We ran optB88-vdW on ordered Mg2Sn0.5Si0.5O4 (F-43m, no. 216) and found that its ΔH_f is -2.82 eV per atom.
When ordered Ba0.5Sr0.5HfO3 (P4/mmm, no. 123) is calculated with GGA-PBEsol, the ΔH_f is -3.40 eV per atom.
We ran WC on Ta2NbGe3 (P-3m1, no. 164) and found that its ΔH_f is 0.01 eV per atom.
When LiCu2H6 (P321, no. 150) is calculated with PET-OMat-S (machine-learned potential), the ΔH_f is 0.17 eV per atom.
We ran SevenNet-0 (machine-learned potential) on ScBa2TaO6 (P4/mmm, no. 123) (P4/mmm atomic arrangement with 67% mixed pairs) and found that its ΔH_f is -3.22 eV per atom.
When ordered Ga0.5Al0.5N (Cm, no. 8) is calculated with GGA-PBEsol (remark: doubtful: it includes the strain energy of another functional's geometry), the ΔH_f is -1.07 eV per atom.
We ran GGA-PBEsol on Ba2ScNbO6 (P4/mmm, no. 123) and found that its ΔH_f is -3.16 eV per atom.
We ran GGA-PBE on Cd2SnGeO6 (R3) and found that its ΔH_f is -1.42 eV per atom.
When ordered Ba0.5Sr0.5Zr0.5Ti0.5O3 (Pmm2, no. 25) is calculated with LDA, the ΔH_f is -3.61 eV per atom.
We ran r²SCAN+rVV10 on cesium hexachlorohafnate (Fm-3m, no. 225) (remark: doubtful: it includes the strain energy of another functional's geometry) and found that its ΔH_f is -2.41 eV per atom.
We ran GGA-PBE on TiWO5 (Pmn21, no. 31) and found that its ΔH_f is -2.46 eV per atom.
When ordered HgTe0.25Se0.5S0.25 (P-42m, no. 111) is calculated with PW91, the ΔH_f is -0.30 eV per atom.
We ran GGA-PBE on La2Mn3Ir3Ge4 (P2/m) (remark: doubtful: it includes the strain energy of another functional's geometry) and found that its ΔH_f is -0.48 eV per atom.
When Pb3Zn3Sb2WO14 (P321, no. 150) is calculated with GGA-PBE, the ΔH_f is -1.41 eV per atom.
We ran LDA on a sheet of GeIn2STe3 and found that its ΔH_f is -0.23 eV per atom.
We ran PBE+U on Co11CuO16 (P2/m, no. 10) and found that its ΔH_f is -1.34 eV per atom.
We ran GGA-PBEsol on WNbO4 (Cmmm, no. 65) (remark: doubtful: it includes the strain energy of another functional's geometry) and found that its ΔH_f is -2.26 eV per atom.
We ran GGA-PBE on ordered In1.5Al0.5O3 (R3, no. 146) and found that its ΔH_f is -1.88 eV per atom.
We ran PW91 on Ge2Si3C3Sn2 (P3m1) (remark: doubtful: it includes the strain energy of another functional's geometry) and found that its ΔH_f is 0.40 eV per atom.
We ran MACE-MPA-0 (machine-learned potential) on Ba2TiSnO6 (Fm-3m, no. 225) and found that its ΔH_f is -2.78 eV per atom.
We ran GGA-PBE on TiHf2NbO8 (Cmm2, no. 35) (remark: doubtful: it includes the strain energy of another functional's geometry) and found that its ΔH_f is -3.16 eV per atom.
We ran GGA-PBEsol on YSc2AlN4 (I-4m2, no. 119) and found that its ΔH_f is -1.65 eV per atom.
When CsInMoS4 (F-43m) is calculated with GGA-PBE (remark: doubtful: it includes the strain energy of another functional's geometry), the ΔH_f is -0.50 eV per atom.
When FeVN2 (R-3m) is calculated with MACE-MPA-0 (machine-learned potential) (remark: doubtful: it relaxed to a cell whose proportions differ from the given one's by over 8%), the ΔH_f is -0.41 eV per atom.